DFT results

| Crystal | System | Functional | Remark | Result |
|---|---|---|---|---|
| reaction cyclo[C(CH3)CH2CH2CHCH]* → MeCpH* + H* on Ru(0001) | MeCpH: 1-methylcyclopentadiene | rev-vdW-DF2 | - | C-H distance in the transition state (breaking bond) 1.41 Å; magnitude of the transition state's imaginary frequency (rigid slab) 635 cm-1; net Bader charge on the adsorbate in the transition state -0.32 e; zero-point correction to the forward barrier -0.11 eV |
| clean 2×1-reconstructed Si(001) surface | band of the Ge-Si stretch of SiH3 bonded to Ge (mixed with the motion of the slab's own bonds; one mode per cell) at the reacting site after the step SiH4(g) → SiH3* + H* (at neighbouring atoms of two dimers in one row (bare Si and bare Ge)), 2.4 nm² cell | r²SCAN+rVV10 | not checked against measurements; this method's intensities are noisy on Si and Ge, and weak ones by twofold or more; the product may have lower forms | infrared intensity (per cell, field normal to the surface) 0.0 km/mol |
| a-InGaO (In:Ga = 1:1) | O atom (bonded to 2 In and 1 Ga; 3.40 Å from the defect) at interstitial H (charge +1; as a hydroxyl; nearest metals In at 2.7 Å, In at 2.7 Å, In at 2.7 Å, Ga at 3.0 Å and In at 3.3 Å) | r²SCAN | not checked against measurements; a learned potential made the glass; without the cell's charged background, about 0.2 eV higher per unit of positive charge; with the core hole its sign may differ | initial-state O 1s binding-energy shift (relative to its element's mean in the defect-free film) 0.20 eV; initial-state O 1s binding-energy shift (relative to the same atom without the defect) 0.35 eV |
| layered hexagonal GaN co-doped with 25 cat% Mg and 12.5 cat% Ta, held flat | stress-free, one quasi-random Ga30Mg12Ta6N48 cell | r²SCAN | not checked against measurements | energy relative to the wurtzite phase 222.2 meV per formula unit |
| polar ZrO2 (Pca2_1, No. 29) with 12.5% overall cation-site La occupancy built up by successively filling adjacent cation layers parallel to the bc plane and 3.12% of the O positions left empty to compensate | stress-free, Zr28La4O62 cell, single domain, axis 1 the long one and 3 along the polarization as counted from fluorite | GGA-PBEsol | not checked against measurements; a more distorted form of the stress-free polar phase is lower | elastic constant C44 56 GPa; elastic constant C55 55 GPa; elastic constant C66 66 GPa |
| bare RuAl(110) | C atom (in C4H4S; bonded to H, C and S, and to Al and Ru of the surface) of reacted thiophene (rearranged), coverage 1.00 per nm² | PBEsol ΔSCF on r²SCAN+rVV10 geometries | its lab check passed, but had no case like this; other products may be lower | core-level C 1s binding energy (from the Fermi level, calibrated to one measured line) 284.58 eV |
| C11b WSi2(110) / 4 atomic planes of rock-salt TiN(001) / C11b WSi2(110) junction | listed from the bottom up, matched at 6:12:6 surface cells, strained by up to 2.3%, each crystal's close-packed rows turned from the last one's by 3° then 3° | r²SCAN | an idealized interface | net Bader charge per area of the lower WSi2 -1.2 e/nm²; net Bader charge per area of the TiN 2.5 e/nm²; net Bader charge per area of the upper WSi2 -1.2 e/nm² |
| otherwise H-terminated Si(001)-(2×1) with rebonded SB steps | reaction GeH4(g) → GeH3* + H* (dissociative adsorption) at two neighbouring rebonded atoms at a step's foot (bare Ge and bare Ge), 4.73 nm² cell | HSE06-D3(BJ)//r²SCAN+rVV10 | not checked against measurements | adsorption energy before reaction (negative if bound) -0.41 eV; reaction energy (from the separated reactants to the product) -2.25 eV |
| the gas-phase dissociation Mg(NH2)(NEt2)⁻ → Mg(NH2) + NEt2⁻ | - | ωB97M-V//ωB97X-D3(BJ) | not checked against measurements | dissociation energy at 0 K 2.47 eV |
| free pair of neutral molybdenum and iodine atoms | lowest electronic state found, the interaction energy over the bare nuclei's repulsion | scalar-relativistic r²SCAN | not checked against measurements | screening function (0.35 Å apart) 0.0936; screening function (0.4 Å apart) 0.0736; screening function (0.45 Å apart) 0.0596; screening function (0.5 Å apart) 0.0493; screening function (0.6 Å apart) 0.0340; screening function (0.7 Å apart) 0.0230 |
| gaseous MnOF2 | name: difluorooxomanganese | binary-encounter-Bethe (BEB) theory on Hartree-Fock orbitals with an ωB97M-V threshold | not checked against measurements; its ionization threshold is unsure; Hartree-Fock's electronic state may differ from DFT's | total electron-impact ionization cross section at 100 eV 5.61 Å²; total electron-impact ionization cross section at 200 eV 5.36 Å²; total electron-impact ionization cross section at 500 eV 3.68 Å²; total electron-impact ionization cross section at 1000 eV 2.39 Å² |
| H-terminated Si(001)-(2×1) apart from the reaction site, with one C atom in the nearest equivalent top-layer site not bonded to the reaction site | reaction B2H6(g) → BH3* + BH3(g) (dissociative adsorption) at the two atoms of one dimer (bare Si and bare Si), 2.36 nm² cell | r²SCAN+rVV10 | - | length of the new B-Si bond in the product 2.26 Å |
| the gas-phase dissociative electron attachment e⁻ + Rh(EtCp)(C2H4) → Rh(C2H4)⁻ + EtCp | - | ωB97M-V//ωB97X-D3(BJ) | not checked against measurements; spin-contaminated | thermochemical threshold energy at 0 K 2.86 eV |
| SiO2 on Si0.75Ge0.25(001) strained to the silicon lattice | Si dangling bond (backed by two Si and one Ge, a model of the Pb1 centre) near the interface, 1.0 Å into the Si0.75Ge0.25 from interface 1, total charge +1, reaction: Si-H + H on an anion → bare Si + H2 | r²SCAN | one path at one site in one model; the H2 is bound to the site; the reactants have a lower arrangement; the same calculation in HSE06 missed its lab check | energy of the initial state relative to the neutral dangling bond alone, H2 in the gas and a hole at the valence edge of Si0.75Ge0.25 0.48 eV |
| aluminum nitride | pair made of a hydrogen interstitial and a nitrogen self-interstitial, charge +1, spin 1/2, about C1 symmetry, nucleus: Al with 4 N at 1.84 to 1.93 Å, 2.73 Å from the atom with the most spin | r²SCAN on HSE06 geometries | the isotropic part lacks core polarization | isotropic ²⁷Al hyperfine coupling a 36.5 MHz; axial ²⁷Al hyperfine coupling b (A∥ = a + 2b) 5.66 MHz |
| a 5-atom Ru cluster on bare β-Mo2N(001) | lowest heaped or upright form | GGA-PBEsol | - | shortest Ru-Ru distance within the cluster 2.39 Å; shortest distance to a surface N atom 2.02 Å; net Bader charge on the cluster -0.87 e; net Hirshfeld spin moment on the cluster 0.0 μB; adhesion energy against the free cluster frozen in this shape (positive if bound) 14.44 eV |